{"compound": "Rh", "space_group": "Fm-3m", "system": "Mn-Mn pair (Mn on Rh's site), 108-site supercell, 4.65 Å apart, on lattice sites 4.66 Å apart, sharing 2 host neighbours, antiparallel moments", "method": "r2SCAN", "change in relaxation volume upon pair formation [Å³]": 0.0, "largest displacement among the host lattice atoms [angstrom]": 0.01, "QTAIM atomic charge q(Mn) [e]": 0.89, "shortest Mn-Rh interatomic distance [angstrom]": 2.68, "off-center displacement of Mn [angstrom]": 0.00}
{"compound": "monoclinic ZrO₂", "system": "Au_Zr center, net spin 1 μB at charge 0 and 0 μB at charge -1", "method": "HSE06", "remark": "one charge is never the lowest (negative U); such barriers missed their lab check, and real ones can be far lower", "ΔEb for electron capture, q = 0 (classical, from potential energy curves along the configuration coordinate) [eV]": 1.20}
{"compound": "alpha-cristobalite SiO₂ (101) surface carrying 4.9 × 10¹⁴ single silanols/cm²", "system": "band of the O-H stretch of hydrogen-bonded OH bonded to Si (2 modes per cell) at the reacting site before the step O-Hf(C5H5)(OH)2* + H2O → O-Hf(OH)3* + CpH (earlier: HfCp(NMe2)3 binds at O-H and loses NMe2 as HNMe2, then H2O replaces the grafted group's NMe2 with OH, releasing HNMe2 (twice)), 1.6 nm² cell", "method": "r2SCAN+rVV10", "remark": "such values missed their lab check in r2SCAN+rVV10", "intensity-weighted band center in the harmonic approximation [1/cm]": 3375, "ω_harm (D in place of H) [1/cm]": 2464}
{"compound": "fluorinated hexagonal (wurtzite) ZnO(10-10) with a surface F density of 11.9 nm⁻²", "system": "Mo atom (bonded to 6 F, and to O of the surface) of intact adsorbed MoF6, coverage 0.75 per nm²", "method": "HSE06 ΔSCF on r2SCAN+rVV10 geometries", "remark": "its lab check passed, but had no case like this; the surface is metastable, as it has a lower form; partly dissociated, with a bond stretched by over 18%; its calibration, in a metal, may not carry over; at best metastable, as a reacted form is lower; a bond of the surface opens; less sure, as electrons probably drifted into a level that the hole pulls down; functionals disagree widely; less sure for a transition metal in a compound", "Mo 3d5/2 core ionization energy (relative to the vacuum level of the surface with no adsorbate, calibrated using one experimental peak) [eV]": 242.30}
{"compound": "cubic GaAs", "system": "O_As–Hᵢ pair, net spin 1 μB at charge +1 and 0 μB at charge 0, in a metastable form at charge 0", "method": "HISS", "remark": "one charge is never the lowest (negative U); it has rearranged away from the named sites; one vibration describes it poorly; from an extrapolated curve; such values missed their lab check", "Huang–Rhys factor S for relaxation in charge state +1 from the geometry of charge state 0": 75}
{"compound": "unterminated α-MoO₃(010)", "system": "recoil ejection of O from the surface, kick along the outward normal to the O atom, which has 2 O-Mo bonds to the surface and lies 1.95 Å below the highest atom, 1.29 nm² cell at 0 K", "method": "r2SCAN molecular dynamics", "remark": "not checked against measurements", "est. post-escape outward K.E. of O (recoil energy 10.34 eV) [eV]": 0.32}
{"compound": "AlY", "space_group": "Cmcm", "system": "random vacancies on the Y sublattice, 6.2 per 100 lattice sites, or 12% of the Y sites", "method": "LDA on PBEsol geometries", "remark": "even the perfect host changes shape in PBEsol, so it may not keep this structure; the lattice partly rebuilt itself on relaxing; a cell changed shape, which a film might not allow", "DOS at EF [states/(eV atom)]": 0.91}
{"compound": "Ti₅Si₃", "space_group": "P6₃/mcm", "system": "vacancy-mediated migration of Ca, on Ti's site, paired with a vacancy of Ti", "method": "r2SCAN", "remark": "not checked against measurements", "binding energy of the solute–vacancy pair (positive values mean binding) [eV]": 0.14}